DFT results

| crystal | symmetry | case | theory | remark | result |
|---|---|---|---|---|---|
| NiPdIr4Si4 | #12 | - | GGA-PBEsol | - | bulk modulus 230 GPa |
| Nb2MoRu | #225 | neutral Ru vacancy (VRu), 32-atom host supercell, chemical potentials taken from the elemental phases | r²SCAN | - | defect formation energy 3.19 eV |
| Cs2NbCl4Br2 | #139 | - | r²SCAN | - | density of states within about 0.4 eV of the Fermi level 0.838 states/eV per atom; shear modulus (Hill average) 6.53 GPa; Young's modulus (Hill average) 16.68 GPa; elastic constant C11 23.53 GPa; elastic constant C12 6.10 GPa; elastic constant C13 8.98 GPa |
| Fe2Rh3Cu | #164 | (10-10)-oriented surface, 3.6 Å thick layer | GGA-PBEsol | - | density of states within about 0.2 eV of the Fermi level 1.100 states/eV per atom; spin polarisation near the Fermi level 0.16 % |
| Au5Ag2In6Sb2 | P1 | neutral Sb vacancy (10-fold site), 30-atom cell, from the pure elements | HSE | doubtful: it includes the strain energy of another functional's geometry | defect formation energy 0.87 eV |
| GaAl4N5 | #82 | - | GGA-PBEsol | - | bulk modulus 199 GPa |
| Sr2TiAlO6 | #225 | Y-for-Sr substitution (YSr), site fraction 1/8 | BLYP | doubtful: it includes the strain energy of another functional's geometry | substitution energy -2.32 eV |
| LaCoO3 | R-3c | neutral Li interstitial, 40-atom cell | GGA-PBEsol | - | density of states within about 0.4 eV of the Fermi level 0.569 states/eV per atom; spin polarisation near the Fermi level -1.19 %; net spin moment of the cell 1.034 μB; largest spin moment on one atom 0.245 μB |
| Sc2NiAg | #123 | (1 1 0)-oriented surface, 6.7 Å thick layer | BEEF-vdW | - | density of states within about 0.2 eV of the Fermi level 0.859 states/eV per atom |
| CoC4N2H4Cl2 | - | 2D sheet | r²SCAN+rVV10 | doubtful: the cell isn't fully relaxed | ionization energy 5.21 eV |
| Y2Ag2MgGa2 | #12 | - | WC | - | density of states within about 0.4 eV of the Fermi level 0.581 states/eV per atom |
| Mn4Ir2Rh4Pt2AlGa3 | #42 | - | SevenNet-0 (machine-learned potential) | - | energy of formation -0.54 eV/atom |
| Ir3Rh3Co10 | C2 | - | r²SCAN | - | mean distance from Rh to its 12 nearest neighbours 2.622 Å; mean distance from Ir to its 12 nearest neighbours 2.600 Å |
| Sr2LaFeO6 | #225 | - | B1WC | not the ground state | calculated band gap 1.99 eV |
| AuSn3 | #5 | neutral Au self-interstitial (Au_i), 32-atom cell, Sn-rich growth conditions | r²SCAN | doubtful: it includes the strain energy of another functional's geometry | defect formation energy 0.07 eV |
| Sr3CaAg4 | #123 | Pb-for-Ag substitution (PbAg), site fraction 1/16 | SOGGA | doubtful: it includes the strain energy of another functional's geometry | substitution energy -0.84 eV |
| Pt12GaSn3 | #123 | - | r²SCAN | - | density of states within about 0.4 eV of the Fermi level 0.378 states/eV per atom |
| YGeBi | #63 | - | GGA-PBEsol | - | elastic Debye temperature 248.9 K |
| CaPdO3 | P6322 | neutral Ca interstitial, 30-atom cell | r²SCAN | - | calculated widest gap near the Fermi level 0.976 eV; calculated gap between filled and empty levels 0.000 eV |
| CaNiPN | P4/nmm | - | PET-OMat-S (machine-learned potential) | - | bulk modulus 123 GPa |
| NiCu2Al | #119 | (1 0 0)-oriented surface, 5.4 Å thick layer | GGA-PBEsol | - | calculated band gap 0.00 eV |
| Rb2SrSn2Se4 | #12 | (1 0 0)-oriented surface, 7.9 Å thick layer | TM | doubtful: it includes the strain energy of another functional's geometry | surface energy 0.24 J/m2 |
| In2PAs | #146 | - | SG4 | - | calculated gap between filled and empty levels 0.000 eV |
| MoCo5 | #189 | (10-10)-oriented surface, 11.3 Å thick layer | HSEsol | - | work function 4.67 eV |